Computed values

amorphous InGaZnO4 with a low mass density of 5.53 g cm⁻³, H atom (of a hydroxyl; nearest O at 0.968 and 2.38 Å; its O has Ga at 1.95 Å (which has 4 O), Zn at 2.07 Å (5 O), Zn at 2.36 Å (5 O)) at interstitial H (charge +1; as a hydroxyl; nearest metals Ga at 2.3 Å, Zn at 2.6 Å, Zn at 2.9 Å, Zn at 3.6 Å and Zn at 3.6 Å)
functional: HSE06 on r2SCAN geometries
remark: such values missed their lab check, which had only other elements; a learned potential made the glass; includes a lasting rearrangement of the glass
²H quadrupolar coupling constant (C_Q): 0.299 MHz
EFG asymmetry parameter η: 0.03